DFT results

formula & symmetry & case & theory & remark & result \\
\hline
Y6Rh5Pd & Cmmm & (010) surface, 21.5 Å film & HISS & doubtful: it includes the strain energy of another functional's geometry & specific surface energy 1.36 J/m^2 \\
cubic V₆IrGa & Pm3̄, no. 200 & neutral Ga vacancy (Vac_Ga), vs. pure elements, 32 atoms/cell & PBEsol & - & ΔEf 3.98 eV \\
tetragonal LaPtAlSi₂ & I4mm, no. 107 & - & r²SCAN & - & a-axis length 4.379 Å; c 9.943 Å; density ρ 7.265 g/cm^3; mean nearest-neighbour (NN) spacing 2.609 Å; minimum nearest-neighbour distance 2.439 Å \\
trigonal La₂YO₃ & P3̄m1, no. 164 & neutral La vacancy (VLa), vs. pure elements, 24 atoms/cell & vdW-DF-cx & doubtful: it includes the strain energy of another functional's geometry & ΔEf 2.09 eV \\